{"compound": "rutile germania", "space_group": "P4_2/mnm, No. 136", "system": "Fe at the Ge position, charge +1, spin 3/2, about D2h symmetry, nucleus: O with 3 Ge at 1.88 to 1.91 Å, 3.92 Å from the atom with the most spin, mean of 8 alike", "method": "r²SCAN on HSE06 geometries", "eQV_zz/h at the ¹⁷O nucleus [MHz]": 7.81, "spin density integrated over the atom's Voronoi cell [electrons]": 0.004}
{"compound": "cubic yttria", "space_group": "Ia-3, No. 206", "system": "Fe at the Y position, charge -2, spin 3/2, on the Y site with 6 O at a mean 2.28 Å, about C1 symmetry, nucleus: O with 4 Y at 2.22 to 2.29 Å, 3.72 Å from the atom with the most spin", "method": "DD-PBE0 on HSE06 geometries", "remark": "the sign means little, as η is near 1", "eQV_zz/h at the ¹⁷O nucleus [MHz]": 0.88}
{"compound": "tetragonal zirconium orthosilicate", "space_group": "I4_1/amd, No. 141", "system": "La at the Zr position complexed with an O-site vacancy, charge -2, spin 1/2, about Cs symmetry, nucleus: O with 1 Si at 1.62 Å, 1 Zr at 2.10 Å and 1 La at 2.47 Å, 5.19 Å from the atom with the most spin, mean of 2 alike", "method": "r²SCAN on HSE06 geometries", "eQV_zz/h at the ¹⁷O nucleus [MHz]": -3.59, "spin density integrated over the atom's Voronoi cell [electrons]": 0.018}
{"compound": "monoclinic hafnia", "space_group": "P2_1/c, No. 14", "system": "Sc at the Hf position complexed with an interstitial Li atom, charge +1, spin 1/2, about C1 symmetry, nucleus: O with 3 Hf at 2.04 to 2.16 Å, 2.73 Å from the atom with the most spin", "method": "hybrid DFT (HSE06)", "remark": "the sign means little, as η is near 1", "eQV_zz/h at the ¹⁷O nucleus [MHz]": 0.99, "η_EFG": 0.95}
{"compound": "monoclinic ZrO2", "space_group": "P21/c", "system": "Mg on Zr's site next to Y on Zr's site, charge 0, spin 1/2, about C1 symmetry, nucleus: O with 3 Zr at 2.07 to 2.14 Å, 2.6 Å from the atom with the most spin", "method": "r²SCAN on HSE06 geometries", "eQV_zz/h at the ¹⁷O nucleus [MHz]": -0.85, "spin density integrated over the atom's Voronoi cell [electrons]": 0.051}
{"compound": "HfZrO4", "space_group": "Pc", "system": "La on Hf's site next to N on O's site, polar orthorhombic phase, Hf and Zr in alternate (001) planes, charge +1, spin 1/2, on the O site with 2 Hf and 2 Zr at a mean 2.19 Å, about C1 symmetry, nucleus: O with 2 Hf at 2.03 to 2.21 Å and 1 Zr at 2.13 Å, 2.64 Å from the atom with the most spin", "method": "r²SCAN on HSE06 geometries", "remark": "this charge is never the stable one", "eQV_zz/h at the ¹⁷O nucleus [MHz]": 1.61, "spin density integrated over the atom's Voronoi cell [electrons]": 0.032}
{"compound": "alpha-Al2O3", "space_group": "R-3c", "system": "La on Al's site next to interstitial O, charge -1, spin 1/2, about C1 symmetry, nucleus: O with 3 Al at 1.80 to 1.99 Å and 1 O at 1.87 Å, part of the defect, 1.87 Å from the atom with the most spin", "method": "r²SCAN on HSE06 geometries", "remark": "this charge is never the stable one", "eQV_zz/h at the ¹⁷O nucleus [MHz]": -4.56, "spin density integrated over the atom's Voronoi cell [electrons]": 0.433}
{"compound": "alpha-quartz silicon dioxide", "system": "Ge at the Si position complexed with S at the O position, charge +1, spin 1/2, about C1 symmetry, nucleus: O with 2 Si at 1.58 to 1.63 Å, 3.0 Å from the atom with the most spin", "method": "r²SCAN on HSE06 geometries", "eQV_zz/h at the ¹⁷O nucleus [MHz]": -5.04, "spin density integrated over the atom's Voronoi cell [electrons]": 0.038}